Formula; Space group; Case; Method; Remark; Highest power factor normalised by the relaxation time at 300 K [×10¹⁰ W/(m K² s)]; Highest power factor normalised by the relaxation time at 600 K [×10¹⁰ W/(m K² s)]; Highest power factor normalised by the relaxation time at 900 K [×10¹⁰ W/(m K² s)]
BaCu2S2; I4/mmm, no. 139; electron carriers; r²SCAN with spin–orbit coupling; The undoped crystal's own electrons and holes change the coefficient by 10 μV/K or more up to 10¹⁹ per cm³ at 900 K, and the second set's often at heavier doping and lower temperature too. Those values hang on the gap, and on giving electrons and holes the same relaxation time. r2SCAN usually makes a gap too narrow. HSE06 gives these bands a gap of 1.45 eV; 4.7; 14; 22
silica (SiO2); P2_1/c, no. 14; electron carriers; r²SCAN with spin–orbit coupling; -; 3.1; 8.6; 16